DFT results

crystal, space group, case, functional, remark, result
Rh2Cr (001) surface, "Cmcm, orthorhombic", 10.5 Å thick film, PBEsol, -, surface formation energy 2.69 J/m²
SnNb4C2S (11-20) surface, "P-6m2, hexagonal", 6.5 Å thick film, r²SCAN, -, workfunction 3.89 eV
MoPt2-type Pt2W, -, "Ag_W center, 1 in every 9 substituted", r²SCAN, -, "lattice constant a 2.774 Å; unit-cell parameter b 3.956 Å; lattice parameter c 8.344 Å; doped-site bond distance d_avg, averaged over the 12 nearest neighbours 2.821 Å; lattice volume change on a per-atom basis 0.609 %"
Cu2Ge3O8, "C2/m, monoclinic", -, mBEEF, not the ground state; doubtful, m_h* (harmonic average over directions) 1.916 mₑ
ordered W0.6Mo0.4, "R-3m, rhombohedral", -, EAM (force field), -, V/N 15.9 Å3/atom
InAgMg2Se4 (010) surface, "Cm, monoclinic", 4.3 Å thick film, HSE06, -, calculated VBM–CBM gap 2.83 eV
Zn11NiHf, "P-1, triclinic", -, vdW-DF2, -, density of states within about 0.4 eV of the Fermi energy 0.325 states/eV per atom
PtNiO3, "R-3, rhombohedral", "Cl_O center, 1 in every 24 substituted", HSE06, not the ground state; doubtful, calculated maximum bandgap in the neighbourhood of the Fermi energy 1.991 eV
Cu2AsCl (11-20) surface, "P3m1, trigonal", 6.6 Å thick film, BLYP, doubtful, density of states within about 0.2 eV of the Fermi energy 0.279 states/eV per atom
ZnCu6 (10-11) surface, "R-3, rhombohedral", 12.7 Å thick film, PBEsol, -, density of states within about 0.2 eV of the Fermi energy 0.313 states/eV per atom
sodalite-type Al6Ca4O13, -, "Na_Al center, 1 in every 12 substituted", HSE06, -, calculated maximum bandgap in the neighbourhood of the Fermi energy 3.756 eV; calculated energy separation between the highest filled and lowest empty states 1.184 eV; net magnetic moment of the simulation cell (spin only) 2 μ_B; largest local spin magnetic moment μ_spin 0.421 μ_B
Ir7Ti4Si6, "Im-3m, cubic", "vanadium incorporated on the titanium sublattice, 1 in every 8 substituted", r²SCAN, -, density of states within about 0.4 eV of the Fermi energy 0.478 states/eV per atom; electron spin polarization in an energy window around E_F 1.52 %; net magnetic moment of the simulation cell (spin only) 1.874 μ_B; largest local spin magnetic moment μ_spin 1.979 μ_B